The band of the wag of NH2 bonded to Hf (2 modes per cell) at the reacting site before the step N-H* + N-Hf(NH2)3* → (N)2Hf(NH2)2* + NH3 (earlier: HfCl4 binds at N-H and loses Cl as HCl, then NH3 replaces the grafted group's Cl with NH2, releasing HCl (three times)) on β-Si3N4(0001) with 6.0 NH2 and 6.0 NH per nm² (1.5 nm² cell) was studied in DFT (PBEsol) (remark: not checked against measurements; less sure, as it couples to atoms that were held), where its absolute IR intensity A per cell (E-field perpendicular to the surface) equals 14 km/mol.

Tantalum atoms randomly occupying tungsten lattice sites in WC (tungsten monocarbide) (P-6m2) (concentration 6% on the tungsten sublattice, 2.9 per 100 sites overall, frozen ions, orientationally averaged) was studied in PBEsol + Kubo-Greenwood (remark: the extrapolation to zero broadening is over 20% unsure), where its ρ_res equals 8.3 μΩ cm and its residual resistivity per unit defect concentration equals 2.8 μΩ cm per % of sites.

Within RPBE//r2SCAN+rVV10, the etch step (*Si)SiF3 + Cl(g) → *Si• + SiClF3(g) (Cl• breaking the last Si-Si back bond; once the site has reacted with 2 F2) on (2×1) Si(100) with F on every dimer atom, one each (1.18 nm² supercell) (remark: r2SCAN+rVV10 missed its lab check on barriers; a barrierless path may exist; semilocal DFT tends to lower or remove radicals' barriers; without the halogen atom's spin-orbit coupling) is found to have a transition-state energy vs. reactants at infinite separation of 0.16 eV.

antipolar orthorhombic (Pbca) Hf0.75Zr0.25O2 doped with 12.5 cat.% Gd, charge-compensated by oxygen vacancies on 3.12% of the O sites (σ = 0, single SQS configuration, Hf21Zr7Gd4O62) was studied in HSE06 on r2SCAN+rVV10 geometries (remark: not checked against measurements; 4f levels left out), where its calculated VBM–CBM gap (counting any defect levels) equals 5.38 eV.

Within ωB97M-V/SMD//B3LYP-D4, the oxidation of the Ge–Ge bond in the germanium cluster model Ge(OH)2F–GeH3 by peracetic acid in aqueous solution (3 additional explicit water molecules, 1 M etchant, stepwise oxidation, alternative to the lowest pathway found) (remark: this method missed its lab check; probably too high, as this functional overestimates saddles with a long O-O bond; ωB97M-V's barriers for Ge and SiGe are far above those from measured etch rates) is found to have a largest free energy barrier at 25 °C measured from the reactants or any preceding minimum of 109.4 kJ/mol.

Within harmonic transition-state theory on rev-vdW-DF2, the reaction Rh(hfac)(CO)2* + O* → Rh(CF3C(O)CC(CF3)O)(CO)2* + OH* on Rh(111) precovered with 7.6 O per nm² (1.57 nm² cell, hfac: hexafluoroacetylacetonate) (remark: this method missed its lab check on clean surfaces' barriers; the layer rearranges into a higher form than its reference, and a lower one may exist; the layer has a lower arrangement that the search missed; the barrier may be too high, as the path starts above the reactants' lowest state; the search may have missed a lower arrangement of the layer; may be too fast, as any rise to the separated fragments isn't counted) is found to have a log10 of the forward rate constant in s⁻¹ at 200 °C, per site at unit coverages of -13.3, a log10 of the forward rate constant in s⁻¹ at 300 °C, per site at unit coverages of -8.8 and a log10 of the forward rate constant in s⁻¹ at 400 °C, per site at unit coverages of -5.6.

the reaction Ir(acac)(CO)2* → Ir(CH3C(O)CC(CH3)O)(CO)2* + H* on Ir(211) precovered with 6.6 CH3 per nm² (1.82 nm² cell, acac: acetylacetonate) was studied in rev-vdW-DF2 (remark: this method missed its lab check on clean surfaces' barriers; the top lies below the separated reactants or products), where its reaction barrier measured from the adsorbed reactant equals -0.01 eV, its transition-state energy referenced to the vapor-phase reactant equals -1.49 eV and its ΔΔE_TS (covered − clean, each vs. gas phase) equals 1.83 eV.

Within RPBE at r2SCAN's lattice, a pair made of a Be-on-Ga substitution and a Mn-on-Ga substitution in GaN (gallium(III) nitride) (charge +1, Cs symmetry, local vibrational mode: the 2nd highest of 3 found about its light atoms, in a phonon gap) (remark: its lab check passed, but had no case like this) is found to have an ω_harm of 455 cm^-1.

Within r2SCAN meta-GGA, a Zn atom (bonded to 4 O and 1 H; to 4 O without the defect; 1.68 Å from the defect) at interstitial H (charge -1; as H on metal; nearest metals Zn at 1.6 Å, Zn at 1.7 Å, Zn at 2.8 Å, Zn at 3.1 Å and Zn at 3.2 Å) in amorphous In-Zn oxide (In:Zn = 1:3) (remark: not checked against measurements; a learned potential made the glass; usually not the lowest form at this charge; includes a lasting rearrangement of the glass; without the cell's charged background, about 0.2 eV higher per unit of positive charge; with the core hole its sign may differ) is found to have an initial-state zinc 1s core-electron binding energy minus its mean value in the film without defects of 0.06 eV and an initial-state contribution to the Zn 1s binding energy shift, referenced to the same atom with no defect present of -0.11 eV.

Si dangling bond with two Si and one O back bonds near the Si(001)/SiO2 interface (1.2 Å into the Si from interface 1, total charge 0, reaction: Si-Cl + H2O → Si-OH + HCl) was studied in RPBE (remark: one path at one site in one model; an end point may not be fully relaxed; not checked against measurements), where its Ea (forward) equals 1.60 eV, its activation energy of the reverse reaction equals 0.13 eV and its reaction energy equals 1.47 eV.

gas-phase decomposition of the Sc(OAc)3⁻ anion to OAc⁻ and neutral Sc(OAc)2 was studied in ωB97M-V//ωB97X-D3(BJ) (remark: not checked against measurements; the ion is at best metastable), where its energy change on dissociation at 0 K equals 2.27 eV.

CH3 adsorbate on CoSi2(111) (Si termination) precovered with diisopropylacetamidinate at 1.3 nm⁻² (1.49 nm² cell, iPr-amd: N,N'-diisopropylacetamidinate) was studied in optB88-vdW//rev-vdW-DF2 (remark: the same calculation in rev-vdW-DF2 missed its lab check on clean surfaces), where its energy of adsorption (negative = exothermic) equals -2.26 eV.

Within r2SCAN meta-GGA, polar orthorhombic (Pca21) HfO2 with Ce on 12.5% of the cation sites ((001)-oriented film at +2% epitaxial strain, biaxial, one Hf28Ce4O64 special quasirandom structure, uniform switching in which polar layers become spacers and vice versa) (remark: the same calculation in r2SCAN+rVV10 missed its lab check; real films switch at far lower fields) is found to have an Ec (intrinsic, max. path slope, forward) of 15.9 MV/cm and a homogeneous-switching coercive field from the path's steepest slope, backward of 19.6 MV/cm.

an α-In2Se3-type monolayer of In2Se3 (at +2% biaxial strain, in a form with sixfold metals and the middle anion off-centre, on the polar form's lattice) was studied in DFT-LDA (remark: not checked against measurements), where its energy difference ΔE with respect to the polar phase equals 33.31 meV per 5-atom cell.

Within r2SCAN+rVV10, AlEt3 adsorbed on bare Pd(111) (coverage 0.95 per nm², reacted: split into AlC2H5 (on Pd) and 2 × C2H5 (on Pd), 2 Al-C bonds opened) (remark: this method missed its lab check; counts from the monomer, though the vapour can be largely dimers; other products may be lower) is found to have a reactive adsorption energy from the gas (negative if exothermic) of -3.58 eV.

the reaction Cu(hfac)(vtms)(g) + 3/2 (CH3)3CNH2(g) → Cu(s) + 1/2 Hhfac(g) + vtms(g) + 3/2 CH3C(CH2)CH3(g) + 3/2 HCN(g) + CO(g) + 3 HF(g) (Hhfac: hexafluoroacetylacetone (enol), hfac: hexafluoroacetylacetonate, vtms: vinyltrimethylsilane, SiC5H12) was studied in rev-vdW-DF2 (remark: this method missed its lab check, putting depositions too far uphill), where its reaction energy without zero-point or thermal corrections equals 3.70 eV, its ΔG_rxn (200 °C, each gas at 1 bar) equals -1.43 eV, its ΔG_rxn (300 °C, each gas at 1 bar) equals -2.40 eV and its ΔG_rxn (400 °C, each gas at 1 bar) equals -3.36 eV.

Within r2SCAN meta-GGA, an O atom (neighbours Ga at 1.81 Å (which has 4 O), Ga at 1.88 Å (4 O), In at 2.18 Å (4 O); 3.3 Å from the defect) at an O vacancy with one H 2.4 Å away (charge 0; as H on metal; the missing O was bonded to 2 In and 1 Zn; the metals nearest to the vacant site are In at 1.9 Å, In at 2.3 Å, Zn at 2.4 Å, In at 3.2 Å and Zn at 3.3 Å) in amorphous InGaZnO4 of low density (5.53 g/cm³) (remark: a learned potential made the glass; this form is never the stable one in HSE06) is found to have a s-projected atomic spin population (PAW sphere) of 0.006 electrons and a p-electron spin moment of the atom within its PAW sphere of 0.033 electrons.

H2O2 adsorbed on α-cristobalite SiO2(101) with 4.9 F per nm² (coverage 0.61 per nm², intact) was studied in r2SCAN+rVV10, where its substrate deformation energy E_def,sub equals 0.05 eV, its adsorbate deformation energy equals 0.00 eV, its interaction energy of the deformed adsorbate and surface equals -0.47 eV, its nonlocal correlation contribution to the adsorption energy (dispersion) equals -0.14 eV, its zero-point energy change upon adsorption (ΔZPE) equals 0.05 eV and its largest harmonic wavenumber of the adsorbed species equals 3749 cm^-1.

Mg on Sc's site next to N on O's site in cubic Sc2O3 (Ia-3) (in its lowest form at each charge) was studied in HSE06 hybrid DFT (remark: not checked against measurements), where its trace of the relaxation volume tensor for q = +3, EF at the VBM equals 8.2 Å³ and its relaxation volume ΔV_rel of the +3 charge state, Fermi energy at the conduction band edge equals 12.1 Å³.

the reaction CCN* → CN* + C* on Al/Co-terminated CoAl(110) was studied in RPBE//rev-vdW-DF2 (remark: not checked against measurements), where its surface reaction energy ΔE, each adsorbate in its own cell equals -0.23 eV.

c-[CH(SiH3)CHCHCHCH] adsorbed on Mo5Si3(110) with Si termination was studied in r2SCAN+rVV10//rev-vdW-DF2 (remark: the same calculation in rev-vdW-DF2 missed its lab check on binding energies; some starts fell apart, so it may be short-lived), where its harmonic Gibbs free energy of adsorption at 10 Pa and 200 °C equals -0.49 eV, its harmonic Gibbs free energy of adsorption at 10 Pa and 300 °C equals -0.17 eV and its harmonic Gibbs free energy of adsorption at 10 Pa and 400 °C equals 0.14 eV.

Within r2SCAN-D4/SMD//B3LYP-D4 with 12 explicit outer waters, the aqueous equilibrium [Mn(H2O)6]³⁺ + C2H3O2⁻ ⇌ [Mn(C2H3O2)(H2O)5]²⁺ + H2O (ligand, in any protonation state: acetate) (remark: the same calculation in ωB97M-V/SMD missed its lab check; the method's mean absolute error on like measurements is 2.9 log units) is found to have a common logarithm of the equilibrium binding constant at 25 °C of 6.9.

Within optB88-vdW//rev-vdW-DF2, the surface reaction HfI4(ads) + H(ads) → HfI3(ads) + HI(ads) on Si-terminated HfSi(210) (lattice parameters b < c < a) (remark: this method puts whole depositions too far uphill) is found to have a surface reaction energy ΔE, each adsorbate in its own cell of 1.39 eV.

Within rev-vdW-DF2, the (110) facet of RuAl, Al/Ru-terminated, with adsorbed CH3 (supercell area of 1.01 nm²) (remark: not checked against measurements) is found to have an average E_ads at 1.0 adsorbates/nm², negative for exothermic adsorption of -2.20 eV, an average E_ads at 3.9 adsorbates/nm², negative for exothermic adsorption of -2.24 eV, an average E_ads at 5.9 adsorbates/nm², negative for exothermic adsorption of -2.13 eV, an average E_ads at 7.9 adsorbates/nm², negative for exothermic adsorption of -1.97 eV, an average E_ads at 8.9 adsorbates/nm², negative for exothermic adsorption of -1.90 eV and an average E_ads at 9.9 adsorbates/nm², negative for exothermic adsorption of -1.78 eV.